Simulation summary

Task: estimate the DFT-r2SCAN result for CuZr4 in I4/mmm, no. 139.
Answer: phonon-limited basal-plane resistivity at 300 K 46.72 uOhm cm, c-axis electron-phonon resistivity at 300 K 92.14 uOhm cm, electron-phonon coupling strength λ 0.591 and electron MFP at 300 K 3.337 nm

Q: What does DFT-r2SCAN give for AgGaTi in P4/nmm, no. 129?
A: The phonon-limited basal-plane resistivity at 300 K is 54.95 uOhm cm, the c-axis electron-phonon resistivity at 300 K is 87.89 uOhm cm, the electron-phonon coupling strength λ is 0.773 and the electron MFP at 300 K is 2.942 nm.

Q: What does DFT-r2SCAN give for BInNbTi2 in P4/mmm, no. 123 (lattice parameters set to HfTi2InB values)?
A: The phonon-limited basal-plane resistivity at 300 K is 106.3 uOhm cm, the c-axis electron-phonon resistivity at 300 K is 57.18 uOhm cm, the electron-phonon coupling strength λ is 0.517 and the electron MFP at 300 K is 2.155 nm.

Q: What does DFT-r2SCAN give for Ti4AuAsO2 in P-6m2?
A: The phonon-limited basal-plane resistivity at 300 K is 102.1 uOhm cm, the c-axis electron-phonon resistivity at 300 K is 200.1 uOhm cm, the electron-phonon coupling strength λ is 0.820 and the electron MFP at 300 K is 2.406 nm.

Q: What does DFT-PBEsol give for CInZr2 MAX phase?
A: The phonon-limited basal-plane resistivity at 300 K is 10.66 uOhm cm, the c-axis electron-phonon resistivity at 300 K is 55.08 uOhm cm, the electron-phonon coupling strength λ is 0.167 and the electron MFP at 300 K is 14.64 nm.

Task: estimate the DFT-PBEsol result for Ir2PdSi2 in P4/mbm, no. 127 (lattice parameters set to Co2PdSi2 values).
Answer: phonon-limited basal-plane resistivity at 300 K 11.49 uOhm cm, c-axis electron-phonon resistivity at 300 K 7.800 uOhm cm, electron-phonon coupling strength λ 0.257 and electron MFP at 300 K 13.50 nm

Task: estimate the DFT-r2SCAN result for C2P2Ti3V in P3m1, no. 156.
Answer: phonon-limited basal-plane resistivity at 300 K 41.57 uOhm cm, c-axis electron-phonon resistivity at 300 K 46.16 uOhm cm, electron-phonon coupling strength λ 0.385 and electron MFP at 300 K 4.752 nm

Q: What does DFT-r2SCAN give for CaCuSi3 in I4mm, no. 107 (lattice parameters set to CaPtSi3 values)?
A: The phonon-limited basal-plane resistivity at 300 K is 12.93 uOhm cm, the c-axis electron-phonon resistivity at 300 K is 54.11 uOhm cm, the electron-phonon coupling strength λ is 0.469 and the electron MFP at 300 K is 11.16 nm.

Task: estimate the DFT-r2SCAN result for AlCuNiTi in P-6m2, no. 187.
Answer: phonon-limited basal-plane resistivity at 300 K 63.99 uOhm cm, c-axis electron-phonon resistivity at 300 K 185.5 uOhm cm, electron-phonon coupling strength λ 0.942 and electron MFP at 300 K 3.581 nm

Task: estimate the DFT-r2SCAN result for PdRhZn2 in P4/mmm, no. 123.
Answer: phonon-limited basal-plane resistivity at 300 K 3.542 uOhm cm, c-axis electron-phonon resistivity at 300 K 4.303 uOhm cm, electron-phonon coupling strength λ 0.094 and electron MFP at 300 K 42.59 nm

Task: estimate the DFT-r2SCAN result for CuHf2In in P4/mmm, no. 123.
Answer: phonon-limited basal-plane resistivity at 300 K 57.76 uOhm cm, c-axis electron-phonon resistivity at 300 K 68.39 uOhm cm, electron-phonon coupling strength λ 0.642 and electron MFP at 300 K 3.209 nm

Q: What does DFT-PBEsol give for CN5Zr6 in P-3m1, no. 164 (lattice parameters set to Ti6CN5 values)?
A: The phonon-limited basal-plane resistivity at 300 K is 6.112 uOhm cm, the c-axis electron-phonon resistivity at 300 K is 7.625 uOhm cm, the electron-phonon coupling strength λ is 0.454 and the electron MFP at 300 K is 12.89 nm.